LAK on r2SCAN geometries run on amorphous Ga-Zn-O with Ga:Zn = 1:1, O atom (bonded to 2 Ga and 1 Zn; 3.77 Å from the defect) at an O vacancy (charge 0; the missing O was bonded to 1 Ga and 2 Zn; nearest metals Ga at 1.5 Å, Zn at 1.8 Å, Zn at 2.1 Å, Ga at 2.8 Å and Ga at 3.3 Å) (remark: such values missed their lab check; a learned potential made the glass) finished: C_Q (e²qQ/h) of ¹⁷O = 4.38 MHz
CCSD(T)//ωB97X-D3(BJ) run on gas-phase dissociation La(tBu)Cl2 → La(tBu)Cl + Cl (remark: not checked against measurements) finished: energy required to break the bond at T = 0 K = 5.32 eV
r2SCAN+rVV10 run on α-cristobalite SiO2(101) with a single-silanol density of 4.9 nm⁻², band of the Si-O stretch of OH bonded to Si (mixed with the motion of the slab's own bonds; 4 modes per cell) at the reacting site after the step B-O-H* + HfCl4 → B-O-HfCl3* + HCl (earlier: BCl3 binds at O-H and loses Cl as HCl, then H2O replaces the grafted group's Cl with OH, releasing HCl (twice)), 1.6 nm² cell (remark: such values missed their lab check in r2SCAN+rVV10; the product may have lower forms) finished: intensity-weighted mean harmonic frequency = 961 cm⁻¹, harmonic frequency ω of the deuterated analog (D for H) = 949 cm⁻¹
r2SCAN+rVV10 run on cubic ordered Mg0.75Cd0.25Te in #215, Mg-site Au, an ordered alloy finished: Bader charge of the Au atom in charge state -1 = -0.22 e
B2GP-PLYP-D3(BJ)//ωB97X-D3(BJ) run on gas-phase dissociative ionization e⁻ + Te(NH2)(OtBu) → Te(NH2) + OtBu⁺ (rearranged) + 2 e⁻ (remark: not checked against measurements) finished: thermodynamic threshold (T = 0 K) = 8.25 eV
RPBE//r2SCAN+rVV10 run on F/Ir(100) with 6.8 F atoms nm⁻² adsorbed on the originally clean surface, 1.18 nm² cell (remark: r2SCAN+rVV10 missed its lab check on level shifts) finished: electronic work function = 5.89 eV, work function shift with respect to the unmodified surface = 0.49 eV
RPBE//rev-vdW-DF2 run on Cl transfer to the surface (Si2Cl6* → SiCl2SiCl3* + Cl*) on the Si-terminated CoSi2(111) slab with a preadsorbed Co layer of 5.4 atoms nm⁻², 1.12 nm² cell (remark: the saddle is mainly another motion than the bond's breaking) finished: transition-state energy referenced to the vapour-phase reactant = 0.57 eV
harmonic transition-state theory on RPBE//rev-vdW-DF2 run on surface reaction CH3NC(CH3)NCH2_ads → CH3NC(CH3)NCH_ads + H_ads on RuAl(110), Al/Ru termination finished: log10 k_fwd (s⁻¹) at 200 °C = 12.9, log10 k_fwd (s⁻¹) at 300 °C = 13.0, log10 k_fwd (s⁻¹) at 400 °C = 13.0, log₁₀(k_−1/s⁻¹), reverse step, per site with θ = 1 for each reacting adsorbate, T = 300 °C = 7.5, base-10 logarithm of the reactive sticking coefficient at 300 °C = 0.0